compound; system; functional; remark; result
bare (100)-oriented Si surface reconstructed into a p(2×2) pattern of tilted dimers; SiH4 adsorbed, 1.18 nm² periodic slab model; transition-state theory on HSE06-D3(BJ)//r2SCAN+rVV10; not checked against measurements; "molecular desorption activation energy from the local Arrhenius slope at 250 °C 0.47 eV; common logarithm of k_des in s⁻¹ for the molecularly adsorbed species leaving intact at 150 °C 9.1; common logarithm of k_des in s⁻¹ for the molecularly adsorbed species leaving intact at 250 °C 10.2; common logarithm of k_des in s⁻¹ for the molecularly adsorbed species leaving intact at 350 °C 10.9; common logarithm of k_des in s⁻¹ for the molecularly adsorbed species leaving intact at 450 °C 11.4"
a-Si3N4 surface bearing 4.3 NH2 groups and 4.3 NH groups per nm²; "dichlorobis(cyclopentadienyl)hafnium adsorbed on a full inhibitor layer of acetic acid (bound by AcOH + NH2* → C2H3O2* + NH3; 4.3 per nm²), less one molecule per cell,, 1.16 nm² periodic slab model"; transition-state theory on rev-vdW-DF2//r2SCAN+rVV10; "not checked against measurements; one patch of a glass that a learned potential made; the slab has a lower form; with estimated vibrations"; "molecular desorption activation energy from the local Arrhenius slope at 250 °C 0.81 eV; common logarithm of k_des in s⁻¹ for the molecularly adsorbed species leaving intact at 150 °C 7.9; common logarithm of k_des in s⁻¹ for the molecularly adsorbed species leaving intact at 250 °C 9.8; common logarithm of k_des in s⁻¹ for the molecularly adsorbed species leaving intact at 350 °C 11.0"
bare Ru(0001); "MoCl5 adsorbed on a full inhibitor layer of trimethoxy(propyl)silane (bound by Si(nPr)(OMe)3 → SiC6H15O3* + ½ H2; 1.9 per nm²), less one molecule per cell,, 1.57 nm² cell"; transition-state theory on optB88-vdW//r2SCAN+rVV10; "not checked against measurements; with estimated vibrations"; "molecular desorption activation energy from the local Arrhenius slope at 400 °C 5.32 eV; common logarithm of k_des in s⁻¹ for the molecularly adsorbed species leaving intact at 250 °C -32.7; common logarithm of k_des in s⁻¹ for the molecularly adsorbed species leaving intact at 400 °C -21.2; common logarithm of k_des in s⁻¹ for the molecularly adsorbed species leaving intact at 550 °C -14.0"
amorphous SiO2 with 4.1 OH per nm²; (cyclopentadienyl)tris(dimethylamido)zirconium adsorbed, 1.45 nm² cell; transition-state theory on r2SCAN+rVV10; "not checked against measurements; one patch of a glass that a learned potential made; the slab has a lower form"; "molecular desorption activation energy from the local Arrhenius slope at 250 °C 1.30 eV; log10 A (s⁻¹), molecular desorption, 250 °C 21.4; common logarithm of k_des in s⁻¹ for the molecularly adsorbed species leaving intact at 150 °C 5.9; common logarithm of k_des in s⁻¹ for the molecularly adsorbed species leaving intact at 250 °C 8.9; common logarithm of k_des in s⁻¹ for the molecularly adsorbed species leaving intact at 350 °C 10.9; common logarithm of k_des in s⁻¹ for the molecularly adsorbed species leaving intact at 450 °C 12.4"
bare Mo(110); 1-hexene adsorbed, 1.12 nm² cell; transition-state theory on rev-vdW-DF2//r2SCAN+rVV10; this method missed its lab check on desorption; "molecular desorption activation energy from the local Arrhenius slope at 250 °C 2.07 eV; common logarithm of k_des in s⁻¹ for the molecularly adsorbed species leaving intact at 150 °C -5.6; common logarithm of k_des in s⁻¹ for the molecularly adsorbed species leaving intact at 250 °C -0.9; common logarithm of k_des in s⁻¹ for the molecularly adsorbed species leaving intact at 350 °C 2.3; common logarithm of k_des in s⁻¹ for the molecularly adsorbed species leaving intact at 450 °C 4.6"
amorphous Al2O3 with 7.2 OH per nm²; "MoO2Cl2 adsorbed on a full inhibitor layer of methanesulfonic acid (bound by MeSO3H + OH* → CH3SO3* + H2O; 3.6 per nm²), 1.11 nm² cell"; transition-state theory on ωB97M-V//r2SCAN+rVV10; "not checked against measurements; one patch of a glass that a learned potential made; the slab has a lower form; with estimated vibrations"; "molecular desorption activation energy from the local Arrhenius slope at 400 °C 0.83 eV; common logarithm of k_des in s⁻¹ for the molecularly adsorbed species leaving intact at 250 °C 9.2; common logarithm of k_des in s⁻¹ for the molecularly adsorbed species leaving intact at 400 °C 11.0; common logarithm of k_des in s⁻¹ for the molecularly adsorbed species leaving intact at 550 °C 12.2"
clean W(110) surface; "tetrakis(dimethylamido)hafnium adsorbed on a full inhibitor layer of methanethiol (bound by MeSH → CH3S* + ½ H2; 8.1 per nm²), 1.48 nm² periodic slab model"; transition-state theory on optB88-vdW//r2SCAN+rVV10; "not checked against measurements; with estimated vibrations"; "molecular desorption activation energy from the local Arrhenius slope at 250 °C 0.83 eV; common logarithm of k_des in s⁻¹ for the molecularly adsorbed species leaving intact at 150 °C 9.2; common logarithm of k_des in s⁻¹ for the molecularly adsorbed species leaving intact at 250 °C 11.1; common logarithm of k_des in s⁻¹ for the molecularly adsorbed species leaving intact at 350 °C 12.4"
amorphous HfO2 with 6.7 OH per nm²; "HfCl4 adsorbed on a full inhibitor layer of 2,2,6,6-tetramethyl-3,5-heptanedione (enol) (bound by Hthd + OH* → C11H19O2* + H2O; 1.7 per nm²), less one molecule per cell,, 1.19 nm² cell"; transition-state theory on r2SCAN+rVV10; "not checked against measurements; one patch of a glass that a learned potential made; with estimated vibrations"; "molecular desorption activation energy from the local Arrhenius slope at 250 °C 2.65 eV; log10 A (s⁻¹), molecular desorption, 250 °C 18.2; common logarithm of k_des in s⁻¹ for the molecularly adsorbed species leaving intact at 150 °C -13.4; common logarithm of k_des in s⁻¹ for the molecularly adsorbed species leaving intact at 250 °C -7.4; common logarithm of k_des in s⁻¹ for the molecularly adsorbed species leaving intact at 350 °C -3.3"
clean TiN(100) surface; "bis(ethylcyclopentadienyl)ruthenium adsorbed on a full inhibitor layer of trimethoxy(propyl)silane (bound by Si(nPr)(OMe)3 → SiC5H13O2* + CH3O*; 1.7 per nm²), less one molecule per cell,, 1.78 nm² periodic slab model"; transition-state theory on rev-vdW-DF2//r2SCAN+rVV10; "not checked against measurements; its electronic state is in doubt; with estimated vibrations"; "molecular desorption activation energy from the local Arrhenius slope at 250 °C 0.72 eV; common logarithm of k_des in s⁻¹ for the molecularly adsorbed species leaving intact at 150 °C 9.7; common logarithm of k_des in s⁻¹ for the molecularly adsorbed species leaving intact at 250 °C 11.3; common logarithm of k_des in s⁻¹ for the molecularly adsorbed species leaving intact at 350 °C 12.4"